Calculated properties

crystal	symmetry	system	theory	remark	result	expt.
ErCoCu	Imma	-	HSE12	doubtful: it relaxed to a cell whose proportions differ from the given one's by over 8%	net moment 1.37 μB per atom	-
SrCu2SiS4	I-42m	+3.6% biaxial strain in the (001) plane	r2SCAN+D3(BJ)-ATM	-	volume 19.7 Å³ per atom	-
SrCaMgSe3	C2/c	-	GGA-PBEsol	-	transverse speed of sound in a polycrystal 2.718 km/s; elastic Debye temperature 306.5 K	-
CdBe3S2Te2	Pm	-	PET-MAD-S 1.6 (machine-learned potential)	-	shear modulus (Hill average) 32.52 GPa; Young's modulus (Hill average) 83.12 GPa; Poisson's ratio (Hill average) 0.278; longitudinal speed of sound in a polycrystal 4.832 km/s; transverse speed of sound in a polycrystal 2.680 km/s; elastic Debye temperature 322.0 K	-
Ra3Sr3Te2O4	P-1	-	HSE06	-	calculated band gap 2.54 eV	-
Ru2PtGa4	I4/mmm	-	r2SCAN+SOC	-	volume 15.2 Å³ per atom	-
HgCN2 (mercury(II) cyanamide)	P21/c	-	rVV10	without LO-TO splitting	top optical phonon 2026 cm⁻¹	-
Mg4SSe2Te	R3m	-	GGA-PBEsol	-	static permittivity 7.5	-
LiI (lithium iodide)	P63/mmc	-	LDA	-	lowest optical phonon at the zone centre (negative if imaginary) 27.33 cm⁻¹; mean electronic relative permittivity 3.648; long-wavelength refractive index (mean over directions) 1.910; birefringence (extraordinary less ordinary index) 0.140	LiI (Fm-3m): refractive index 1.955 (at 589 nm, 298 K); LiI (phase not stated): electronic permittivity 3.8 (4 K)
Sn3Ge5	P-4m2	-	GGA-PBEsol	-	density of states within about 0.2 eV of the Fermi level 0.065 states/eV per atom	-
ZnPd2Cu	Fm-3m	+1.6% biaxial strain in the (110) plane	HSE06	-	volume 14.0 Å³ per atom	-
Hg2SeS	C2/m	on the lattice of Pb2SeS	r²SCAN	without LO-TO splitting	top optical phonon 334 cm⁻¹	-
Hg2Zn3Se4Te	R3m	-1% biaxial strain in the (0001) plane	r²SCAN	-	strain normal to the (0001) plane 0.734 %	-
MgScGe2	P4/mmm	-	HISS	-	lowest optical phonon at the zone centre (negative if imaginary) 122.8 cm⁻¹	-
Sn3TeS2Se3	P3m1	on the lattice of Pt3TeS2Se3	rVV10	-	density of states within about 0.2 eV of the Fermi level 0.332 states/eV per atom	-
ZnGeTeO6	P312	-	SevenNet-l3i5+D3(BJ) (machine-learned potential)	-	elastic constant C44 36.54 GPa; Poisson's ratio (Hill average) 0.322; longitudinal speed of sound in a polycrystal 5.882 km/s; transverse speed of sound in a polycrystal 3.016 km/s; elastic Debye temperature 451.3 K	-
IrNi7	Fm-3m	-	r²SCAN	-	density 11.24 g/cm³; mean distance to the nearest neighbour 2.507 Å; lattice constant a 7.090 Å; mean distance from the Ir site to its 12 nearest neighbours 2.507 Å	-
Ca4GaSb	P4/mmm	-	GGA-PBEsol	without LO-TO splitting	top optical phonon 209 cm⁻¹	-
Sn3AsO4F3	R3	on the lattice of Sn3PO4F3	r²SCAN	without LO-TO splitting	top optical phonon 852 cm⁻¹	-
Mg4SSe3	Pm-3m	+0.8% uniaxial strain along [110]	PET-OMAD-S (machine-learned potential)	-	energy relative to the unstrained cell 0.399 meV/atom; uniaxial stress, positive in tension 0.830 GPa	-
zinc-blende cadmium(II) sulfide	-	+1% uniaxial strain along [001]	vdW-DF-cx	-	energy relative to the unstrained cell 0.171 meV/atom; uniaxial stress, positive in tension 0.217 GPa	-
Zn3AsBr2Cl	Pm	-	r²SCAN	-	mean electron mass 0.22 electron masses	-
CsKAsH	P3m1	-	r²SCAN	-	volume 33.5 Å³ per atom	-
Ti3Nb2Pd	P4/mmm	-	BEEF-vdW	-	volume 17.0 Å³ per atom	-